Computed values

Within HISS + one-dimensional multiphonon theory with HSE06 coupling, a substitutional K impurity at the Ga site in wurtzite GaN (P63mc, #186) (overall spin moment 1 μB when the defect charge is -1, 0 μB when it is -2) (remark: from an extrapolated curve; other routes probably dominate; such values missed their lab check badly, and real capture can be far faster) is found to have a direct multiphonon capture cross-section at 300 K (hole capture at charge -2) of 1.3e-19 cm².
the aqueous cleavage of the Zn-O bond of Zn(OH)(H2O)2-OZn(OH)(H2O)2 (a cluster model of an oxide of In, Ga, Zn or Sn, such as IGZO or ITO) by HF2⁻ with NH4⁺ (3 more waters included explicitly, 1 mol dm⁻³ etchant with its components already associated, metal first takes up the new ligand) was studied in LC-ωPBE-D3(BJ)/SMD//B3LYP-D4 (remark: this method missed its lab check; the change with temperature is unreliable; the metal has fewer neighbors than in many solids, so may react far more easily than its film; the metal may hold too few waters; ωB97M-V's barriers on metals are below measured ones; forms with a further bridge, which can be much lower, were left out), where its log10 of the Eyring rate per bond in s⁻¹ (80 °C, 1 mol/L of preassociated etchant) equals 7.3.
The reaction [C6H5N]H* + Hf(NMe2)4 → [C6H5N]Hf(NMe2)3* + HNMe2 (Hf(NMe2)4 = tetrakis(dimethylamido)hafnium) at a full inhibitor layer of aniline (bound by aniline + OH* → C6H6N* + H2O; 2.7 per nm²) on non-crystalline TiO2 with 4.1 surface OH groups per square nanometer (cell footprint 1.46 nm², gas pressure set to 10 Pa) was studied in transition-state theory on rev-vdW-DF2//r2SCAN+rVV10 (remark: not checked against measurements; one patch of a glass that a learned potential made; with estimated vibrations), where its log10 of the net rate per site in s⁻¹, ignoring competing reactions (150 °C) equals -6.3, its log10 of the net rate per site in s⁻¹, ignoring competing reactions (250 °C) equals -4.5 and its log10 of the net rate per site in s⁻¹, ignoring competing reactions (350 °C) equals -4.9.
A Ga atom (bonded to 4 O at 1.86 to 1.90 Å) in amorphous InGaZnO4 (defect-free, quenched sample 5) was studied in HSE06 on r2SCAN geometries (remark: such values missed their lab check; a learned potential made the glass), where its quadrupole coupling C_Q of ⁷¹Ga equals -12.1 MHz.
Within harmonic transition-state theory on RPBE//rev-vdW-DF2, the dissociation of BOC(CH3)(CHC(CH3)(O))* into acac* and B* on Ru(10-11) (acac: acetylacetonate) (remark: the barrier may be too low, as DFT didn't follow the whole path) is found to have a log10 of the forward rate constant in s⁻¹ (200 °C) of 1.3, a log10 of the forward rate constant in s⁻¹ (300 °C) of 3.3, a log10 of the forward rate constant in s⁻¹ (400 °C) of 4.7 and a log10 of the backward rate constant in s⁻¹ (300 °C, per site at unit coverages) of 3.3.
cubic Li2RhGa (F-43m, #216) was studied in r2SCAN + Boltzmann transport (remark: this method missed its lab check), where its electron mean free path at 295 K, as ρλ over the phonon-limited resistivity equals 11.7 nm and its current-weighted electron mean free path at 295 K equals 12.2 nm.
scandium-doped wurtzite GaN (41.7% of cation sites) ((0001) film, ε_xx = ε_yy = 0%, single SQS cell (Ga28Sc20N48), single ferroelectric domain) was studied in r²SCAN (remark: the same calculation in r2SCAN+rVV10 missed its lab check), where its piezoelectric constant d33,f of a clamped film (along its normal) equals 9.08 pm/V.
The etch step (*Ge)(*Si)(*SiH)SiF + HF(g) → (*Ge)(*Si)SiF2 + *SiH2 (HF breaking the Si-Si dimer bond; Ge in place of one of the site's Si neighbours) on Si(100)-(2×1) slab fully H-capped at the dimers, one H per dimer atom (1.18 nm^2 surface supercell) was studied in rev-vdW-DF2//r2SCAN+rVV10 (remark: not checked against measurements), where its adsorption energy before reaction (negative if bound) equals -0.34 eV and its reaction energy (from the separated reactants to the product) equals -1.43 eV.
the asymmetric 48.2° grain boundary (5 -7 1)/(-1 -1 1) (Σ15) in bcc W was studied in r2SCAN + Landauer transport (remark: this method missed its lab check), where its specific resistance equals 1.50 fΩ m², its mean electron reflection probability (incident from the (5 -7 1) grain) equals 55.1 %, its mean electron reflection probability (incident from the (-1 -1 1) grain) equals 56.1 % and its Landauer conductance per area equals 0.3697 ×10¹⁵ S/m².
Within HISS, DB_Si (Si2O back-bond configuration) with added F near the HfO2/Si(001) interface (distance from interface 2 0.6 Å, within Si, underside (001) face adjoining HfO2) (remark: one site in one model; the site was built around H, so may be tight; a lower structure may be missing; not checked against measurements) is found to have a passivation reaction energy (negative if exothermic) exchanging atoms with F2 molecules (Fermi level at mid-gap of Si) of -5.65 eV and a passivation reaction energy (negative if exothermic) from HF, releasing 1/2 H2 (Fermi level at mid-gap of Si) of -2.61 eV.
Within optB88-vdW//rev-vdW-DF2, SiH2N(CH3)2 adsorbed on Mo(111) (remark: the same calculation in rev-vdW-DF2 missed its lab check) is found to have a formation energy (against CH4(g), NH3(g), SiH4(g) and H2(g)) of -1.51 eV.
A vacancy of O in HfZrO4 (Pc) (polar orthorhombic phase, Hf and Zr in alternate (001) planes, charge +1, spin 1/2, on the O site with 1 Hf and 2 Zr at a mean 2.11 Å, about C1 symmetry, nucleus: Zr with 6 O at 2.10 to 2.22 Å, with the most spin) was studied in HSE06, where its quadrupole coupling eQVzz/h of ⁹¹Zr equals -56.1 MHz, its field-gradient asymmetry η equals 0.36, its net spin on the atom (in its Voronoi cell) equals 0.276 electrons, its net s spin on the atom (in its PAW sphere) equals 0.026 electrons, its net p spin on the atom (in its PAW sphere) equals 0.008 electrons and its net d spin on the atom (in its PAW sphere) equals 0.080 electrons.
Co/Si-terminated CoSi(100) with adsorbed C2H2 was studied in detailed balance with unit sticking on rev-vdW-DF2 (remark: this method missed its lab check on binding energies), where its log10 of the desorption rate constant in s⁻¹ (200 °C) equals -4.1, its log10 of the desorption rate constant in s⁻¹ (300 °C) equals -0.4 and its log10 of the desorption rate constant in s⁻¹ (400 °C) equals 2.2.
Pd(acac)2 adsorbed on α-cristobalite SiO2(101) with 4.9 single silanols per nm² (0.61 intact molecules per nm²) was studied in r2SCAN+rVV10, where its net Bader charge on the adsorbate equals 0.10 e and its vacuum level shift on adsorption equals -0.69 eV.
Within r2SCAN ΔSCF on r2SCAN+rVV10 geometries, a surface Hf atom (bonded to 4 F and 4 O; 2.3 Å below the adsorbate-free surface's top heavy atom) beside intact adsorbed MoO2Cl2 on fluorinated m-HfO2(-111) at a coverage of 18.3 F atoms nm⁻² (adsorbed at a surface density of 0.76 × 10¹⁴ per cm²) (remark: its lab check passed, but had no case like this; the surface is metastable, as it has a lower form; its calibration, in a metal, may not carry over; a bond of the surface opens; less sure for a transition metal in a compound) is found to have a core-level Hf 4f7/2 binding energy (from the vacuum level of the adsorbate-free surface, calibrated to one measured line) of 24.90 eV.
Within RPBE on rescaled rev-vdW-DF2 geometries, one S atom filling a single Ir vacancy 3.5 Å beneath the Si-terminated (011) facet of IrSi (b < a < c setting) (remark: the same calculation in rev-vdW-DF2 missed its lab check on pure metals; a whole plane shifted sideways, so it may depend on the slab's size) is found to have a substitution energy (S taken from gaseous H2S minus H2, Ir returned to solid Ir) of 2.49 eV.
Within PBEsol, tetragonal Hf2CuSb3 (P-4m2, #115) (r2SCAN-optimized geometry) is found to have a product ρλ of resistivity and mean free path (constant mean free path, along a) of 14.2 ×10⁻¹⁶ Ω m², a product ρλ of resistivity and mean free path (constant mean free path, along c) of 32.1 ×10⁻¹⁶ Ω m² and a product ρλ of resistivity and mean free path (constant mean free path, from the conductivity's mean over directions) of 17.5 ×10⁻¹⁶ Ω m².
the gas-phase dissociative electron attachment e⁻ + SiF2(NEtMe) → SiF2⁻ + NEtMe was studied in r2SCAN-D4//ωB97X-D3(BJ) (remark: not checked against measurements), where its thermochemical threshold energy at 0 K equals 1.64 eV.
Within r²SCAN, an extra In atom in amorphous InGaZnO4 (charge +3, Fermi level at mid-gap, mean over cells' lowest sites) (remark: not checked against measurements; a learned potential made the glass) is found to have a solution energy (against bulk In) of -2.68 eV and a solution energy (against a free In atom) of -5.08 eV.
InP (F-43m) (in tension along [210], other stresses relaxed) was studied in r²SCAN, where its volume change (at 27.5% tensile strain) equals 2.2 %.
Within PBEsol, the Σ35 (513)[11-2] symmetric tilt grain boundary in fluorite NiSi2 (remark: not checked against measurements; a lower structure may exist) is found to have a grain boundary energy of 0.906 J/m².
Within scalar-relativistic r2SCAN, an isolated system of one neutral tantalum atom and one neutral rhenium atom (lowest-energy electronic solution found, vs. two non-interacting atoms) (remark: not checked against measurements) is found to have an interaction energy (0.45 Å apart) of 7239.3 eV, an interaction energy (0.5 Å apart) of 5085.7 eV, an interaction energy (0.6 Å apart) of 2570.9 eV, an interaction energy (0.7 Å apart) of 1381.9 eV, an interaction energy (0.8 Å apart) of 777.4 eV and an interaction energy (0.9 Å apart) of 447.9 eV.
Within HSE06, a neighbouring pair of Se vacancies in one Se sublayer of free-standing monolayer 1T-SnSe2 (remark: such values missed their lab check) is found to have a transition level above valence band (0/-1) of 1.80 eV, a transition level below conduction band (0/-1) of -0.28 eV, a transition level relative to the vacuum level (0/-1) of -4.78 eV, a transition level above valence band (-1/-2) of 2.11 eV, a transition level below conduction band (-1/-2) of -0.59 eV and a transition level relative to the vacuum level (-1/-2) of -4.47 eV.
Within optB88-vdW//r2SCAN+rVV10, the reaction [C4H9S]* + HfCpCl3 → Cl* + [C4H9S]Hf(C5H5)Cl2 (HfCpCl3 = trichloro(cyclopentadienyl)hafnium) at a full inhibitor layer of butanethiol (bound by BuSH → C4H9S* + ½ H2; 6.1 per nm²), less one molecule per cell, on bare Cu(111) (1.48 nm² cell) (remark: not checked against measurements; from a constrained structure, not a true saddle; the top may be a constrained point on the way into the layer) is found to have a transition-state energy (relative to the separated reactants) of 1.29 eV and an activation barrier (from the adsorbed state) of 2.06 eV.
Within one-shot HSE06 on r2SCAN+rVV10 orbitals and geometries, a freestanding (110)-oriented monoclinic ZrO2 (P21/c) thin film with a thickness of 8 cation layers (after adsorption of 4 H2O per 39 Å² on each of the two surfaces) (remark: not checked against measurements; some molecules are loosely bound and turn easily; sensitive to the arrangement of H; the k-mesh can miss a band edge) is found to have an ionisation energy (mean of both faces) of 7.56 eV, an electron affinity (mean of both faces) of 2.06 eV and a computed band gap (counting any surface states) of 5.51 eV.
A free-standing 1.39 nm thick (0001) film of Co (P63/mmc) (7 atomic layers, 300 K, current along [11-20]) was studied in PBEsol (remark: not checked against measurements), where its ballistic conductance per width equals 21.2 G₀/nm, its ballistic conductance per cross-sectional area equals 1.18 ×10¹⁵ S/m², its ratio to the bulk's ballistic conductance per area equals 1.06, its ratio to the bulk's conductivity (at the same constant relaxation time) equals 1.09 and its share of the ballistic conductance in the majority spin channel equals 43 %.
Dicarbonyl(methylcyclopentadienyl)(nitrosyl)molybdenum adsorbed on a full inhibitor layer of acetylacetone (enol) (bound by Hacac + OH* → C5H7O2* + H2O; 3.6 per nm²), less one molecule per cell, on non-crystalline Al2O3 with 7.2 surface OH groups per square nanometer (simulation cell cross-section 1.11 nm²) was studied in rev-vdW-DF2//r2SCAN+rVV10 (remark: not checked against measurements; one patch of a glass that a learned potential made; the slab has a lower form), where its molecular adsorption energy (negative if bound) equals -0.58 eV.
Within r²SCAN, silicon substituting for copper at the Σ5 (310)[001] symmetric tilt grain boundary in θ-CuAl2 (solute at its minimum-energy site, area per solute 0.91 nm²) is found to have a shortest Si-Cu distance from the solute of 2.29 Å, a shortest Si-Al distance from the solute of 2.52 Å, a Bader charge of the Si solute of -1.98 e and a Voronoi volume of the Si solute of 13.6 Å³.
Within rev-vdW-DF2, the reaction Rh(acac)(cod)* → Rh(cyclo[CH2CH2CHCHCH2CHCHCH])(acac)* + H* on Rh(111) precovered with 5.1 H per nm² (1.57 nm² cell, acac: acetylacetonate, cod: 1,5-cyclooctadiene) (remark: this method missed its lab check on clean surfaces' barriers; any barrier to entering the layer is left out) is found to have an energy of the transition state relative to the gas-phase reactant of -1.74 eV.
the aqueous cleavage of the Si-Si bond of SiH-Si across the dimer of a nine-atom cage cut from Si(100) and capped with H (a cluster model of silicon) by HF (extra explicit H2O: 3, etchant: 1 mol/L, pathway: direct, no adduct) was studied in r2SCAN-D4/SMD//B3LYP-D4 (remark: this method missed its lab check; no saddle was found, so a constrained structure stands in for it), where its Gibbs energy of the first transition state relative to the separated reactants (Si-F forms, Si-Si breaks and 2 H transfers, 25 °C) equals 95.7 kJ/mol.
Within ωB97X-D3(BJ), gaseous GeCl(NH2)⁺ (doublet, cation of: amidochlorogermanium) is found to have a Ge-Cl distance of 2.072 Å, a Ge-N distance of 1.746 Å and a Cl-Ge-N angle of 118 degrees.
The reaction SiH4(g) + Cl* → H* + SiH3Cl(g) (exchange with a surface group; the two bonds swap partners) at a surface Ge atom next to Ge on Cl-passivated Si(001)-(2×1) (periodic surface cell, 2.36 nm²) was studied in ωB97M-V//r2SCAN+rVV10 (remark: not checked against measurements; a higher saddle may lie on the way; other bonds change too; the saddle covers only a later part of the step), where its activation barrier (from the adsorbed state) equals 1.36 eV, its transition-state energy (relative to the separated reactants) equals 1.21 eV and its reverse barrier (from the adsorbed products) equals 1.53 eV.